Computed values

Crystal; Symmetry; Method; Result
RuCo2CuAl4; R-3m; GGA-PBEsol; density of states within about 0.2 eV of the Fermi level 0.695 states/eV per atom
AlRuNi2C; P4/mmm; GGA-PBEsol; volume 11.1 Å³/atom